Crystal  Symmetry  Case  Functional  Remark  Result
calcium bismuth selenide (CaBi₂Se₄)  R-3m, rhombohedral  -  HSE06+D3  -  theoretical E_g (direct) 1.14 eV; density 6.86 g/cc; ΔE vs. competing phases 20 meV atom⁻¹
BeAg₂GeO₄  I-4, tetragonal  -  r2SCAN with the gap of HSE06, with independent particles  -  largest principal static electronic refractive index n(0) 1.99; WDD single-effective-oscillator energy E_o 7.8 eV
copper scandium telluride (CuScTe₂)  R3m, rhombohedral  -  HSE06  -  theoretical band-gap energy 0.75 eV
zinc indium sulfide (Zn₃In₂S₆)  R3, rhombohedral  -  MPB, on r2SCAN+rVV10 with the gap of HSE06  -  minimum wavelength for anomalous GVD in a waveguide 735 nm
CuGeAsTe  R3m, rhombohedral  (01-12) slab  r²SCAN  -  surface formation energy 0.33 J/m²
Zr6ON2  Pnnm  -  r²SCAN  -  V/N 16.1 Å³ per atom
AlYGeO₅  Pbam, orthorhombic  -  r²SCAN  -  phonon thermal conductivity κ_ph in the direction where it is highest, from the Boltzmann equation with r2SCAN at 300 K 12.22 W m⁻¹ K⁻¹; r2SCAN isotope effect P = (κ_pure − κ_nat)/κ_nat on the lattice thermal conductivity at 300 K 1.18 %
CdCu₂SiTe₂Se₂  Fmm2, orthorhombic  -  phonons at Γ and the response to a field (r2SCAN)  -  DC dielectric constant specified in the AMSET settings 12.3; effective polar-optical-phonon (POP) energy 20 meV
intermetallic Na₃Cd₂In₉  Immm, orthorhombic  (0 1 3) slab  r2SCAN+rVV10  -  WF 3.52 eV
BiSrBS₄  C2/m, monoclinic  (1 0 -1) slab  r2SCAN+rVV10  -  surface formation energy 0.30 J/m²
scandium rhenium boride (Sc₃ReB₇)  Cmcm, orthorhombic  -  r²SCAN  the magnetic order is undecided  net magnetization 0.04 μB/atom
copper vanadium oxide (CuV₅O₁₂)  C2, monoclinic  -  r2SCAN+U with independent particles and r2SCAN+U's gap  -  spread in the absorption edge across light polarizations 0.34 eV; electronic contribution to the relative permittivity at the independent-particle level 6.88; absorption coefficient at 589 nm 16.58 per μm; photovoltaic efficiency limit for an absorber thickness of 30 nm 4.81 %
scandium titanium nitride (Sc₂Ti₂N₃)  C2/m, monoclinic  (1 1 -3) slab  r²SCAN  -  WF 2.91 eV
strontium copper tellurate (Sr₂CuTeO₆)  I4/m, tetragonal  -  derived from displacements and Berry phases for the dielectric response (r2SCAN+U)  -  lowest IR-active phonon frequency 143 cm-1
Ru₂Mn₂Cu₃CaO₁₂  C2/m, monoclinic  -  r²SCAN  -  compression modulus 217 GPa
calcium niobium oxide (CaNb₂O₄)  Pbcm, orthorhombic  -  r²SCAN  -  r2SCAN phonon thermal conductivity in the a direction at 300 K from Boltzmann transport theory 34.87 W m⁻¹ K⁻¹; lattice thermal cond. κ_latt ∥ b (T = 300 K, r2SCAN, Boltzmann eq.) 11.52 W m⁻¹ K⁻¹; c-axis lattice thermal conductivity at 300 K from the Boltzmann transport equation with r2SCAN 32.12 W m⁻¹ K⁻¹; phonon mean free path at which the normalized cumulative κ_L reaches 0.5 (BTE with r2SCAN, T = 300 K) 68.2 nm; average LTC at 300 K excluding isotope scattering, from r2SCAN Boltzmann transport calculations 26.62 W m⁻¹ K⁻¹; four-phonon contribution to the total scattering rate of heat-carrying phonons at 300 K (BTE, r2SCAN) 2.9 %
CdAg₂SiSeS₃  Cm, monoclinic  -  DD-r2SCANH with spin-orbit coupling  -  theoretical band-gap energy 2.21 eV
holmium hexaboride (HoB₆)  Pm-3m, cubic  -  r²SCAN  -  ΔE_f -0.44 eV atom⁻¹
Cd3Te2S  P3m1  (11-20) surface  r²SCAN  -  IP 5.64 eV
monoclinic Cu₂SiS₃  -  -  r2SCANh  without LO-TO splitting  ω_max(Γ) 568 cm-1
RhSbO₄  I4₁md, tetragonal  -  r2SCAN+U  -  V/N 11.2 Å³ per atom
lanthanum vanadium nitride (LaVN₃)  C2/m, monoclinic  temperature: 300, grain: 20  Boltzmann equation in r2SCAN  -  Tr(κ_L)/3 at 300 K from DFT (r2SCAN) and the Boltzmann transport equation 2.05 W m⁻¹ K⁻¹; lowest principal lattice thermal conductivity at 300 K from the phonon Boltzmann equation with r2SCAN force constants 1.71 W m⁻¹ K⁻¹; κ_L,max/κ_L,min at 300 K (r2SCAN, BTE) 1.41; mean fractional phonon linewidth at T = 300 K from r²SCAN Boltzmann transport calculations 6.89 %; relative coherence contribution to the lattice thermal conductivity at 300 K (BTE, r2SCAN) 22.35 %; direction-averaged κ_L (r2SCAN, 300 K, 20 nm grains) 1.43 W m⁻¹ K⁻¹
Ga₂TeSe₂  I4₁md, tetragonal  -  G0W0 with spin-orbit coupling  -  theoretical band-gap energy 2.82 eV
Fe₇Ge₅O₁₈  P1, triclinic  -  r2SCAN+U+rVV10, with HSE06's ε∞  -  maximum longitudinal piezoelectric voltage coefficient 36.4 mV m/N; maximum electromechanical coupling coefficient k_t² 1.2 %; maximum thickness-shear mode (TSM) coupling k² 2.0 %; maximum piezoelectric energy-harvesting FOM (e31,f)²/(ε_0ε_r) 4.9 GPa